Calculated properties

Compound, Symmetry, Theory, Voigt–Reuss–Hill shear modulus [GPa], VRH Young's modulus [GPa], Largest normal-mode wavenumber at the simulation cell's Brillouin-zone center [cm-1], Voigt-Reuss-Hill Poisson ratio ν_VRH, Polycrystalline longitudinal elastic wave velocity vl [km s⁻¹], Shear sound speed (polycrystalline) [km s⁻¹]
BaAg2, Cmmm, MACE-MPA-0 (machine-learned potential), 14.88, 38.18, 120.2, 0.283, 2.787, 1.533